Formula	Space group	System	Functional	Remark	Result
Sr3Sn5	Cmcm	crystal structure from r2SCAN, cell edges b, a, c in order of increasing length	DFT-HSE06	-	areal ballistic conductance for transport normal to the (001) plane 0.256 ×10¹⁵ S/m²; areal ballistic conductance for transport normal to the (100) plane 0.176 ×10¹⁵ S/m²; areal ballistic conductance for transport normal to the (010) plane 0.238 ×10¹⁵ S/m²; areal ballistic conductance for transport normal to the (110) plane 0.236 ×10¹⁵ S/m²; areal ballistic conductance for transport normal to the (101) plane 0.212 ×10¹⁵ S/m²; areal ballistic conductance for transport normal to the (011) plane 0.252 ×10¹⁵ S/m²
WSe2 (5 ML, layer sequence AbA BcB AbA BcB AbA)	-	stacking order: bottom → top, anions: uppercase	r2SCAN+rVV10	not checked against measurements	average electrostatic potential at the atoms of layer 5 relative to those of layer 4 (layers numbered from the bottom) 38.8 mV; charge transfer (CT) in electrons from lower layer 4 to upper layer 5 -1.36 ×10¹² cm⁻²
single gas-phase pair of neutral Be and Kr atoms	-	state: lowest found, energy reference: free atoms	scalar-relativistic CCSD(T)	not checked against measurements	interatomic potential at 1.4 Å 9.169 eV; interatomic potential at 1.5 Å 6.486 eV; interatomic potential at 1.6 Å 4.702 eV; interatomic potential at 1.8 Å 2.687 eV; interatomic potential at 2 Å 1.691 eV; interatomic potential at 2.2 Å 1.118 eV
gas-phase dissociation Si(OtBu)2 → Si(OtBu) + OtBu	-	-	PBE0-D3(BJ)//ωB97X-D3(BJ)	not checked against measurements	bond dissociation energy (BDE) at 0 K 4.57 eV
O at the Σ5 (310)[001] symmetric tilt grain boundary in fcc Cu	-	interstitial, 1.24 solute atoms per nm²	LAK + Landauer transport	the same calculation in r2SCAN missed its lab check on pure metals' clean boundaries	solute-induced increase in specific grain boundary resistance 0.155 fΩ m²; specific resistance (resistance × area) 0.313 fΩ m²; mean electron reflectance 26.3 %; Landauer conductance per unit cross-sectional area 0.8414 ×10¹⁵ S/m²
bare NiSi(010), in the setting Pnma, whose b is the shortest axis	-	Si atom (bonded to 4 Br) of intact adsorbed SiBr4, coverage 0.89 per nm²	RPBE ΔSCF on r2SCAN+rVV10 geometries	its lab check passed, but had no case like this; the thin slab distorts; the surface is metastable, as it has a lower form; at best metastable, as a reacted form is lower	Si 2p3/2 binding energy (referenced to the Fermi level, calibrated to one measured line) 102.49 eV; ΔEB(Si 2p3/2) relative to the substrate line 2.81 eV
gas-phase reaction AlH2(CH3CH(CH3)O) → AlH2 + CH3CH(CH3)O	-	-	a collision-limit estimate on ωB97M-V//PBE0-D3(BJ) with Lindemann falloff	not checked against measurements	log10 of the upper-bound first-order rate constant (s⁻¹) at 300 °C under 100 Pa of N2 -26.2
the gas-phase dissociative electron attachment e⁻ + ZnHCl → ZnCl + H⁻	-	-	r2SCAN-D4//ωB97X-D3(BJ)	not checked against measurements	thermochemical threshold Eth(0 K) 2.66 eV
amorphous SiO2 with 4.1 OH per nm²	-	intact adsorbed SiPh(OMe)3, coverage 0.69 per nm²	r2SCAN on r2SCAN+rVV10 geometries	one small patch, and a learned potential made the glass; the surface is metastable, as it has a lower form	adsorbate-induced VL shift vs. the surface before adsorption -0.40 eV
low-density amorphous structure of InGaZnO4 at 4.75 grams per cubic centimetre	-	Zn atom (bonded to 4 O; 3.41 Å from the defect) at an O vacancy (charge 0; the missing O was bonded to 2 In and 1 Ga; nearest metals Ga at 1.9 Å, In at 1.9 Å, In at 2.4 Å, Zn at 3.3 Å and Zn at 3.4 Å)	HSE06 on r2SCAN geometries	such values missed their lab check; a learned potential made the glass; the structure isn't a minimum in HSE06	C_Q(⁶⁷Zn) 20.5 MHz
gas-phase dissociative electron attachment e⁻ + In(dmae) → In⁻ + dmae	-	dmae: 2-dimethylaminoethoxo	r2SCAN-D4//ωB97X-D3(BJ)	not checked against measurements; an atom's spin-orbit lowering may be too small	thermochemical threshold Eth(0 K) 3.09 eV
β-Si3N4 (0001) surface with NH2 and NH densities of 6.0 and 6.0 nm⁻², respectively	-	reaction N-H* + Zr(NEtMe)4 → N-Zr(NEtMe)3* + HNEtMe (first ligand exchange), periodic surface cell, 1.50 nm²	ωB97M-V//r2SCAN+rVV10	not checked against measurements	reactant adsorption energy (negative if bound) -1.01 eV; reaction energy from separated reactants to separated products -0.67 eV; reaction energy at the most stable site found, from separated reactants to separated products -0.83 eV; reaction energy from separated reactants to adsorbed products, before desorption -0.68 eV
AlH(CH3)Br(a) → AlHBr(a) + CH3(a), Al3Sc(111), Al/Sc termination	-	-	optB88-vdW//rev-vdW-DF2	the same calculation in rev-vdW-DF2 missed its lab check	transition-state energy relative to the adsorbed reactant 0.77 eV; apparent activation barrier, referenced to the gas-phase reactant -1.01 eV
cubic diamond (C)	-	(As_C + O_C) complex, ground-state structure at each charge state q	DFT-HSE06	the pair may not be bound	lowest principal elastic dipole moment at charge +2 and EF = Ev (positive sign: defect expands the lattice) 24.1 eV; elastic dipole tensor, middle principal component, q = +2, EF at VBM, positive if the defect expands the lattice 35.7 eV; largest elastic dipole eigenvalue at charge +2, Fermi energy at the valence-band maximum (positive if the lattice expands) 55.8 eV
gas-phase reaction cyclo[CH(CH3)CH2CH2CH2CH2CH2] → cyclo[C(CH3)CH2CH2CH2CH2CH2] + H	-	-	a collision-limit estimate on r2SCAN-D4//PBE0-D3(BJ) with Lindemann falloff	not checked against measurements	log10 of the upper-bound first-order rate constant (s⁻¹) at 300 °C under 100 Pa of N2 -17.0
diamond cubic Si	Fd-3m	(Pt_Si + F_i) complex, charge 0, spin 1/2, about Cs symmetry, nucleus: Pt with 4 Si at 2.25 to 2.35 Å, part of the defect and with the most spin	PBEsol on HSE06 geometries	not a gapped ground state in this method; sensitive to the k-mesh	net unpaired spin inside the atomic Voronoi polyhedron 0.130 electrons
gas-phase reaction SnMe3(NHiPr) → SnMe3(NH2) + propene	-	-	r2SCAN-D4//PBE0-D3(BJ)	not checked against measurements	ΔH^‡(298 K), single step 248.7 kJ mol⁻¹
elementary step SiF2I* + * → SiFI* + F* on NiSi2(111) with Si termination	-	-	r2SCAN+rVV10//rev-vdW-DF2	the same calculation in rev-vdW-DF2 missed its lab check	transition-state energy relative to the adsorbed reactant 1.07 eV
a regular Zn-O bond near the interface of amorphous Al2O3 on amorphous InGaZn4O7	-	0.2 Å into the amorphous Al2O3 from interface 1, total charge 0, reaction: Zn-O + H2 → Zn-H + H-O	DFT-r2SCAN	one path at one site in one model; not checked against measurements	energy barrier from the initial state to the transition state 1.64 eV; activation energy of the reverse reaction 0.36 eV; reaction energy ΔEr (EFS − EIS) 1.28 eV
an interstitial N2 molecule in amorphous Ga-Zn oxide (Ga:Zn = 5:1)	-	at a site beside a void where it rests at charge 0 as an N2 molecule, with N bonded to no metal, and N bonded to no metal, Fermi level at the conduction band minimum, against N2 gas	DD-PBE0	a learned potential made the glass; not checked against measurements; without dispersion; one site in one model	defect formation energy, q = 0 0.83 eV
CF2 adsorbed on OH-terminated amorphous Al2O3 (7.2 OH nm⁻²)	-	molecularly adsorbed at 0.90 per nm²	rev-vdW-DF2//r2SCAN+rVV10	not checked against measurements; one small patch, and a learned potential made the glass; the surface is metastable, as it has a lower form; at best metastable, as a reacted form is lower in r2SCAN+rVV10; a bond of the surface opens	adsorption energy, defined as E(adsorbate/surface) − E(surface) − E(free adsorbate) -1.16 eV
adsorbed MoF6 on clean anatase-TiO2(101)	-	molecularly adsorbed at 0.86 per nm²	RPA+rSE@PBEsol//r2SCAN+rVV10	not checked against measurements; probably bound too strongly, as single excitations are large; at best metastable, as a reacted form is lower in r2SCAN+rVV10	adsorption energy, defined as E(adsorbate/surface) − E(surface) − E(free adsorbate) -0.77 eV
wurtzite GaN with Gd on 8.33% of the cation sites	-	(0001) film at -1% biaxial strain, one quasi-random Ga44Gd4N48 cell, single domain	DFT-PBEsol	the same calculation in r2SCAN+rVV10 missed its lab check	clamped-film piezoelectric coefficient d33,f along the film normal 2.55 pm/V
O atom in an interstitial position near the boundary between orthorhombic HfO2(100) and amorphous SiO2	-	1.3 Å into the amorphous SiO2 from interface 1, bonded to 1 O + 1 Si at charge 0, bonded to 1 Hf + 1 Si at charge -2, Fermi level at the VBM of orthorhombic HfO2, against O2 molecules	HISS	one site in one model; not checked against measurements	formation energy (q = 0) 0.85 eV; formation energy (q = -1) 4.30 eV; formation energy (q = -2) 6.46 eV
amorphous indium gallium oxide with an atomic In:Ga ratio of 1:5	-	H atom (neighbours Ga at 1.58 Å (which has 2 O); nearest O at 2.60 and 2.69 Å) at an O vacancy holding one H (charge 0; as H on metal; the missing O was bonded to 3 Ga; nearest metals Ga at 1.8 Å, Ga at 2.1 Å, Ga at 2.3 Å, Ga at 3.2 Å and Ga at 3.3 Å)	HSE06 on r2SCAN geometries	a learned potential made the glass; it may ionize in a larger cell; this form is never the stable one in HSE06	s-projected atomic spin population (PAW sphere) 0.019 electrons
dissociation of Al(acac)Cl2* into Al(acac)Cl* and Cl* on Al/Co-terminated CoAl(110)	-	acac: acetylacetonate	harmonic transition-state theory on RPBE//rev-vdW-DF2	the saddle has no imaginary mode on a rigid slab; the reactant is unbound in this method, so this means little	log10 of the rate constant of the forward reaction in s⁻¹ at 200 °C 8.6; log10 of the rate constant of the forward reaction in s⁻¹ at 300 °C 9.3; log10 of the rate constant of the forward reaction in s⁻¹ at 400 °C 9.7
H-covered InP(110) at a coverage of 8.2 H atoms/nm², starting from the clean surface	-	reaction H(g) → H(surface), 1.47 nm^2 surface supercell	RPBE//r2SCAN+rVV10	r2SCAN+rVV10 missed its lab check on metals	mean differential reaction energy over the range from zero to this coverage -2.38 eV
TiN(111), with a full layer of O in the places of the next N, and H on one O in three	-	etch step *Ti + *OH + HCl(g) → *Ti-Cl + H2O(g) (HCl turning OH into H2O), 0.93 nm^2 surface supercell	r2SCAN+rVV10	not checked against measurements	reactant adsorption energy before reaction (negative means binding) -0.58 eV; reaction energy from the separated reactants to the separated products, at the best site found 0.05 eV
gaseous Rh(allyl)(CO)3	-	name: (allyl)tricarbonylrhodium	binary-encounter-Bethe (BEB) theory on Hartree-Fock orbitals with an ωB97M-V threshold	not checked against measurements; Hartree-Fock's electronic state may differ from DFT's	total electron impact ionisation cross-section at 8 eV 0.00925 Å²; total electron impact ionisation cross-section at 10 eV 0.375 Å²; total electron impact ionisation cross-section at 12 eV 1.11 Å²; total electron impact ionisation cross-section at 15 eV 2.59 Å²; total electron impact ionisation cross-section at 20 eV 5.80 Å²; total electron impact ionisation cross-section at 30 eV 12.0 Å²
amorphous indium gallium zinc oxide with an atomic ratio of In:Ga:Zn = 2:1:2	-	H atom (of a hydroxyl; nearest O at 0.990 and 1.74 Å; its O has Zn at 2.03 Å (which has 5 O), In at 2.10 Å (5 O), Zn at 2.32 Å (6 O)) at an O vacancy holding two H (charge +2; as one H on metal and a hydroxyl; the missing O was bonded to 3 In and 1 Ga; nearest metals Ga at 1.8 Å, In at 2.3 Å, In at 2.5 Å, In at 2.5 Å and Ga at 3.6 Å)	LAK on r2SCAN geometries	such values missed their lab check, which had only other elements; a learned potential made the glass	C_Q(²H) 0.213 MHz; EFG asymmetry parameter η 0.05
elementary step *H2O + *Cl → *HCl + *OH on the Si-terminated (011) surface of IrSi (b < a < c setting)	-	-	r2SCAN+rVV10//rev-vdW-DF2	the same calculation in rev-vdW-DF2 missed its lab check; only an estimate, as no saddle converged	energy barrier measured from the isolated adsorbed reactants 0.64 eV
clean (110) surface of molybdenum in comparison with amorphous SiO2 bearing 4.1 OH per square nanometer	-	initial uptake of MoO2Cl2 after the inhibitor butylphosphonic acid (100 Pa; a full layer wherever it stays), at 10 Pa precursor	transition-state theory on rev-vdW-DF2//r2SCAN+rVV10 (no better than guessing on published processes)	this method missed its lab check on sticking probabilities; first steps on ideal surfaces, not a film's selectivity; one patch of a glass that a learned potential made; the slab has a lower form; this approach missed its lab check on selectivity	log10 of the relative uptake rate on Mo(110) versus SiO2 at 250 °C -26.2